| Compound | Space group | Case | Method | Remark | Result |
|---|---|---|---|---|---|
| PtAl2 | Fm-3m, No. 225 | iridium incorporated on the aluminum sublattice, rich limits from the elemental reference phases or the onset of spontaneous vacancy formation, neglecting secondary compound phases | r²SCAN | not checked against measurements | solution energy of Ir under Pt-rich conditions, relative to bulk Ir 0.27 eV; solution energy of Ir under Al-rich conditions, relative to bulk Ir 1.72 eV |
| rock salt-type GaN:Cr (16.7% of cations) | - | cell and ions relaxed to zero stress, single Ga40Cr8N48 SQS cell | LDA | not checked against measurements; an electronic state is unsure | a lattice parameter 4.172 Å |
| bond scission in adsorbed C2H6 to give 2 CH3* on W(110) | - | - | harmonic transition-state theory on RPBE//rev-vdW-DF2 | only an estimate, as no saddle converged; the reactant is unbound in this method, so this means little | log10(k_f/s⁻¹) at 200 °C -0.3; log10(k_f/s⁻¹) at 300 °C 2.0; log10(k_f/s⁻¹) at 400 °C 3.7 |
| threefold-coordinated Si atom with one dangling bond and three O neighbours, near the interface between SiO2 and Si0.75Ge0.25(110) strained to the Si lattice | - | 4.3 Å into the amorphous SiO2 from interface 2, total charge 0, reaction: Si-Cl + H2O → Si-OH + HCl | r²SCAN | one path at one site in one model; an end point may not be fully relaxed; not checked against measurements | initial-state energy E_IS referenced to the isolated neutral passivated dangling bond and H2O(g) -0.15 eV; transition-state energy relative to the isolated neutral passivated site and gas-phase H2O 0.85 eV; FS energy vs. lone neutral passivated center and H2O(g) 0.32 eV |
| gas-phase reaction Rh2Cl2(CO)4 → Rh2Cl2(CO)3 + CO | - | - | a collision-limit estimate on r²SCAN-D4//PBE0-D3(BJ) with Lindemann falloff | not checked against measurements | log10 of the upper limit to the rate constant in s⁻¹ at 300 °C in 100 Pa of N2 -3.8 |
| α-cristobalite SiO2(101) slab bearing 4.9 single silanols (≡Si-OH) per square nanometer of surface | - | band of the O-H stretch of hydrogen-bonded OH bonded to Si (one mode per cell) at the reacting site after the step O-Ru(C5H5)* + HCOOH → O-Ru(O2CH)* + CpH (earlier: RuCp2 binds at O-H and loses Cp as CpH), 1.6 nm² surface cell | r²SCAN+rVV10 | such values missed their lab check in r2SCAN+rVV10; the product may have lower forms; rough for a hydrogen-bonded group | anharmonic frequency (Morse estimate) 3225 1/cm |
| amorphous indium-zinc oxide (1:3 In:Zn) | - | O atom (of a hydroxyl; neighbours Zn at 2.00 Å (which has 4 O), Zn at 2.08 Å (4 O), Zn at 2.10 Å (4 O); H at 0.972 Å; 0.97 Å from the defect) at interstitial H (charge -1; as a hydroxyl; nearest metals In at 2.5 Å, Zn at 2.5 Å, Zn at 2.6 Å, Zn at 2.6 Å and Zn at 2.7 Å) | LAK on r²SCAN geometries | such values missed their lab check; a learned potential made the glass; it may ionize in a larger cell; metals trap two of the electrons, and in HSE06 such forms are almost never as stable as charge +1; includes a lasting rearrangement of the glass | electric quadrupole coupling constant C_Q of the O-17 nucleus -6.07 MHz; EFG asymmetry parameter η 0.28 |
| HfZrO4 | Pc, No. 7 | strontium incorporated on the hafnium sublattice, polar orthorhombic phase, Hf and Zr in alternate (001) planes, charge -1, spin 1/2, about C1 symmetry, nucleus: Zr with 7 O at 2.03 to 2.29 Å, 4.01 Å from the atom with the most spin | r²SCAN on HSE06 geometries | this charge is never the stable one; the isotropic part is numerically unsure by about 3 MHz; the isotropic part lacks core polarization; in a test radical the isotropic part was over 25% off the all-electron value | isotropic ⁹¹Zr HFCC -14.3 MHz |
| gaseous AlOCl | - | name: chlorooxoaluminium | G0W0@ωB97X-D3(BJ)//ωB97X-D3(BJ) | - | binding energy of occupied level 1 counted down from the HOMO, degenerate levels counted once 10.4 eV |
| dissociation of adsorbed CHCCHCHCO into adsorbed CHCCHCHC and O on Ir(100) | - | - | r²SCAN+rVV10//rev-vdW-DF2 | not checked against measurements | reaction energy with each species adsorbed separately -0.01 eV |
| MoBr4/MoSi2(112) adsorption system (tetragonal phase, Si-terminated, 16.9 Si/nm² preadsorbed) | - | supercell area of 1.24 nm² | RPBE//rev-vdW-DF2 | the same calculation in rev-vdW-DF2 missed its lab check on clean surfaces; the surface itself rearranges; the layer rearranges into a lower form than its reference; an adsorbed state may be short-lived; the layer has a lower arrangement that the search missed | adsorption energy E_ads (negative = bound) -1.12 eV |
| single C atom on free-standing h-BN (monolayer), four-atom vacancy of one N and its three neighbours, 6 rim–H terminations | - | at the landing position | HSE06-D3(BJ) on r²SCAN+rVV10 geometries | bonds of the sheet break open | calculated zone-center energy gap in a periodic sheet of 74 atoms 3.21 eV |
| HfO2 film on the Si(001) substrate | - | Hf atom (bonded to 6 O at 2.06 to 2.42 Å; 2.1 Å from the defect's centre; 6.8 Å into the amorphous HfO2 from the interface) at an O vacancy (charge 0; 5.3 Å into the amorphous HfO2 from the interface) in a stack | r²SCAN ΔSCF on HSE06 geometries | atoms' shifts narrowly missed their lab check; one small model of the interface; the frozen core made Hf's shifts 21% too large in test molecules | Hf 4f BE shift vs. the same atom without the defect -0.51 eV |
| reactant complex of the gas-phase protolysis Mo((CH3)3CN)2(N(CH3)2)2 + CH3OH → Mo((CH3)3CN)2(N(CH3)2)(CH3O) + HN(CH3)2 | - | multiplicity = 1 | r²SCAN-D4//ωB97X-D3(BJ) | not checked against measurements | enthalpy relative to the separated reactants at 298 K -29.2 kJ/mol |
| Ni(CO)4(ads) → Ni(CO)3(ads) + CO(ads) on NiSi(111) (Ni/Si termination, Ni precoverage 7.8 nm⁻²) | - | supercell area of 1.16 nm² | harmonic transition-state theory on r²SCAN+rVV10//rev-vdW-DF2 | the same calculation in rev-vdW-DF2 missed its lab check on clean surfaces' barriers; the saddle is mainly another motion than the bond's breaking; may be too fast, as any rise to the separated fragments isn't counted | common logarithm of the reaction probability per molecule striking the surface from the gas at 300 °C 0.0 |
| (001)-oriented anatase-phase TiO2 with HF adsorbed on its previously bare surface at an areal density of 10.9 nm⁻² | - | removal of one surface atom as H2O(g), 1.28 nm² supercell | RPBE//r²SCAN+rVV10 | not checked against measurements; a rebuilt layer, which a real surface needn't reach; an upper bound; the starting surface has a lower form | energy required for removal at the least strongly held site found, any ligands being taken from the surface 0.33 eV |
| zinc-blende GaAs | F-43m | Zr on Ga's site, neutral, 1 unpaired electron, 1e20 defects/cm³ | HSE06 (partly with r²SCAN force constants) + T-matrix and Boltzmann transport | the same calculation in r2SCAN missed its lab check; leaves out scattering by the defect's spin or reorientation; from a small supercell, whose images affect the defect strongly | relative lowering of the 300 K lattice thermal conductivity 56 %; additional thermal resistivity at room temperature 27 m K/kW |
| (0001) face of wurtzite-structure ZnO after hydroxylation, carrying 5.6 OH bridges per nm² | - | C atom (in C10H14InO4; bonded to 3 H and C; one of 4 alike) of the adsorbed product of the step O-H* + In(acac)3 → O-In(acac)2* + Hacac, surface concentration Γ = 0.92 nm⁻² | PBEsol ΔSCF on r²SCAN+rVV10 geometries | not checked against measurements; the slab has an unscreened polarization field; the product may have lower forms | core-level C 1s binding-energy shift (relative to C bonded to 3 H and C in gaseous In(acac)3) -1.47 eV |
| aqueous conversion of [Cu(C6H6NO6)(H2O)2]⁻ (octahedral, doublet, ligand bound by 1 amine N and 3 carboxyl O) to [Cu(C6H6NO6)(H2O)2]⁻ (square pyramidal, doublet, ligand bound by 1 amine N and 2 carboxyl O) | - | ligand, in any protonation state: nitrilotriacetate | PBE0-D3(BJ)/SMD//B3LYP-D4 with no outer waters | not checked against measurements | standard Gibbs energy change (ΔG°, 25 °C) 12.5 kJ/mol |
| water-solvated [Bi(C2O4)(OH)(H2O)3] complex | - | pentagonal pyramidal, singlet, ligand bound by 2 carboxyl O; ligand, in any protonation state: oxalate | ωB97M-V/SMD//B3LYP-D4 with no outer waters | - | ε_HOMO -9.934 eV; lowest unoccupied molecular orbital (LUMO) energy (state may be diffuse) 0.710 eV; solvation energy from a continuum solvent model -299.6 kJ/mol; dipole moment 27.57 D |
| breaking of the Si-Ge bond in a cluster model of SiGe, Si(OH)3-Ge(GeH3)3, on reaction with HF in the aqueous phase | - | 1 M etchant, 3 more waters treated explicitly, associative channel | PBE0-D3(BJ)/SMD//B3LYP-D4 | this method missed its lab check; ωB97M-V's barriers for Ge and SiGe are far above those from measured etch rates | Δ‡G at 25 °C (greatest increase from the reactants or any preceding local minimum) 50.4 kJ/mol; decadic logarithm of the Eyring–Polanyi rate per bond in s⁻¹ at 25 °C with etchant at 1 mol dm⁻³ 4.0 |
| tetragonal polymorph of Hf0.5Zr0.5O2 (P42/nmc) with 9.38% of its cation sites taken by Sc and 9.38% by P | - | cell and ions relaxed to zero stress, single Hf13Zr13Sc3P3O64 SQS cell | GGA-PBEsol | the same calculation in r2SCAN+rVV10 missed its lab check; the tetragonal cell is distorted, and is tetragonal only on average; the cell is held, and may deform if free | ⟨ε^S⟩, static relative permittivity 34.5; ε_min^S (static, smallest principal value) 23.4; middle principal static relative permittivity at fixed strain 32.0; maximum principal static dielectric constant, strain-clamped 48.1 |
| amorphous In-Zn oxide (In:Zn = 1:5) | - | O atom (bonded to 2 In and 2 Zn; 3.19 Å from the defect) at an O vacancy (charge +2; the missing O was bonded to 2 In and 2 Zn; nearest metals Zn at 2.3 Å, Zn at 2.4 Å, In at 2.4 Å, In at 2.7 Å and Zn at 2.9 Å) | r²SCAN | not checked against measurements; a learned potential made the glass; without the cell's charged background, about 0.2 eV higher per unit of positive charge; with the core hole its sign may differ | initial-state O 1s binding energy relative to the average for oxygen in the defect-free film 0.29 eV; change in the atom's initial-state O 1s binding energy on introducing the defect 0.23 eV |
| AlN (P63mc) with Sb on 2.78% of the N sites (1.3×10²¹ cm⁻³) | - | periodic array of neutral dopants, at the undoped r2SCAN lattice, no spin-orbit coupling | HSE06 on r²SCAN geometries | not checked against measurements; other states lie between the host-like edges | calculated doped-supercell band gap (filled to empty bands, sampled k-points) 3.414 eV |
| near-interface V_As in a pseudomorphic Al0.25Ga0.75As/GaAs(001) heterostructure | - | 6.4 Å into the GaAs from interface 1, at a site bonded to 4 Ga, Fermi level at the VBM of GaAs, against grey As | HSE | one site in one model; not checked against measurements | defect formation energy in charge state +3 3.14 eV; defect formation energy in charge state +2 3.23 eV; defect formation energy in charge state +1 3.01 eV; defect formation energy in charge state 0 3.76 eV; defect formation energy in charge state -1 4.36 eV |
| Si2N2O | Cmc21, No. 36 | nitrogen–oxygen defect pair (N_O–O_N), charge +1, spin 1/2, about C1 symmetry, nucleus: N with 3 Si at 1.69 to 1.74 Å, 2.78 Å from the atom with the most spin | HSE | - | site-projected net spin of p character (PAW sphere) 0.022 electrons |
| ligand-exchange equilibrium [RuO(OH)4] + H3PO4 ⇌ [RuO2(H2PO4)(OH)(H2O)] + H2O in water | - | ligand, in any protonation state: phosphate | DLPNO-CCSD(T)/CBS//B3LYP-D4 plus ωB97M-V/SMD solvation with no outer waters | not checked against measurements, and ωB97M-V/SMD's mean absolute error on binding constants is 9.3 log units; a closed shell was kept, though an open one is lower | common logarithm of the reaction equilibrium constant at 25 °C 4.1 |
| tetragonal BaTiO3 | P4mm | Pb on Ti's site, with the pure elements as reservoirs | r²SCAN with HSE06 band edges | the perfect host is probably unstable at 0 K; not checked against measurements | energy of defect formation with the Fermi level at the gap centre 7.80 eV; lowest-formation-energy charge state at midgap 0.00 e |
| zinc-blende GaP | F-43m, No. 216 | interstitial hydrogen, net magnetization 0 μB (q = +1), 1 μB (q = 0), metastable geometry for q = 0 | HISS | one charge is never the lowest (negative U); such barriers missed their lab check, and real ones can be far lower | height of the crossing point above the initial-state minimum in the configuration coordinate diagram, hole capture at q = 0 1.65 eV |
| gas-phase conversion of Ga(CH3O)2(CH3) to Ga(CH3O)3 via protonolysis by CH3OH with release of CH4 | - | - | PBE0-D3(BJ)//ωB97X-D3(BJ) | the same calculation in ωB97M-V missed its lab check on activation energies | enthalpy barrier at 298 K with respect to the free reactants on the singlet potential energy surface 58.9 kJ/mol |
| INT2 for In–As cleavage by HF in the InAs cluster model In(OH)2(H2O)-AsH2 in aqueous solution | - | 6 further explicit waters, etchant at 1 mol/L, a path on which the metal first binds the new group; at this point: with the bond whole and a new group other than water on the metal | B3LYP-D4/C-PCM | - | In–As distance to the leaving group 2.793 Å; In-F bond length (entering group) 2.126 Å; angle between the newly formed bond and the leaving-group bond 95 ° |
| WF4Cl + Cl⁺ + 2e⁻ channel in the electron ionization of gas-phase WF4Cl2 | - | - | CCSD(T)//ωB97X-D3(BJ) | not checked against measurements; some of this molecule's thresholds have a large triples correction | thermodynamic threshold (T = 0 K) 15.77 eV |